First-principles data

When CrIrGa2 (Fm-3m) is calculated with DFT (PBEsol), the Debye characteristic temperature from elastic data is 310.8 K.
When LaAgOSe (P4/nmm) is calculated with DFT-LDA, the Debye characteristic temperature from elastic data is 291.8 K.
We ran DFT (PBEsol) on Hf2Zr2N3 (C2/m, monoclinic) and found that its Debye characteristic temperature from elastic data is 474.7 K.
When RhAl3 (Pnma, orthorhombic) is calculated with PET-OMat-S (machine-learned potential), the Debye characteristic temperature from elastic data is 410.4 K.